SrAgAs (P63/mmc); a fit to the RPA's screening (on r2SCAN's bands); inverse screening length: 1.23 Å⁻¹
NbNi2Ir (Pmmn); PBEsol; heat of formation: -0.42 eV/atom
Cu2 Mg1 Na2 Te3 (P63mc, #186); r²SCAN; total magnetic moment per atom: 0.00 μB/atom
Cu2 Si2 Yb1 (I4/mmm, #139); r²SCAN; maximum zone-center phonon frequency without the nonanalytic correction: 442 cm-1; lowest optical phonon frequency: 118 cm-1; RMS phonon frequency: 226 cm-1